First-principles data

The reaction AlCl3 → AlCl* + Cl* + Cl* at a full inhibitor layer of aniline (bound by aniline → C6H6N* + ½ H2; 2.6 per nm²), less one molecule per cell, on bare Mo(110) (1.54 nm² cell, gas at 10 Pa) was studied in transition-state theory on optB88-vdW//r2SCAN+rVV10 (remark: not checked against measurements; the product can fall back, so it assumes a further step that takes 1 s; with estimated vibrations), where its log10 of the net rate per site in s⁻¹ at 150 °C, ignoring competing reactions equals -2.8, its log10 of the net rate per site in s⁻¹ at 250 °C, ignoring competing reactions equals -2.3 and its log10 of the net rate per site in s⁻¹ at 350 °C, ignoring competing reactions equals -1.9.
Within rev-vdW-DF2//r2SCAN+rVV10, the reaction C4H11O3Si* + H2 → Si(nBu)(OH)3 + H* at a full inhibitor layer of butyltrihydroxysilane (bound by Si(nBu)(OH)3 → SiC4H11O3* + ½ H2; 5.6 per nm²) on bare TiN(100) (1.78 nm² cell) (remark: r2SCAN+rVV10 missed its lab check on layers' densities and losses; a higher saddle may lie on the way) is found to have an ETS − EIS, with the adsorbed state as initial state (IS) of 2.86 eV and a ΔETS (vs. separated reactants) of 2.82 eV.
Within transition-state theory on optB88-vdW//r2SCAN+rVV10, the reaction O-H* + HfCp(NMe2)3 → O-Hf(C5H5)(NMe2)2* + HNMe2 (HfCp(NMe2)3 = (cyclopentadienyl)tris(dimethylamido)hafnium) at a full inhibitor layer of 1-hexyne (bound by BuCCH + OH* → C6H9* + H2O; 5.0 per nm²) on amorphous HfO2 with 6.7 OH per nm² (1.19 nm² cell, gas at 10 Pa) (remark: not checked against measurements; from a constrained structure, not a true saddle; one patch of a glass that a learned potential made; the final products' energy is unknown; with estimated vibrations) is found to have a log10 of the net rate per site in s⁻¹ at 150 °C, ignoring competing reactions of -90.7, a log10 of the net rate per site in s⁻¹ at 250 °C, ignoring competing reactions of -74.7 and a log10 of the net rate per site in s⁻¹ at 350 °C, ignoring competing reactions of -63.9.
Methoxo(methyl)bis(methylcyclopentadienyl)hafnium adsorbed on amorphous SiO2 with 4.1 F per nm² (1.45 nm² cell) was studied in HSE06-D3(BJ)//r2SCAN+rVV10 (remark: not checked against measurements; one patch of a glass that a learned potential made; the adsorbed molecule has a nearly broken bond; the slab has a lower form), where its non-dissociative adsorption energy (negative if bound) equals -0.95 eV.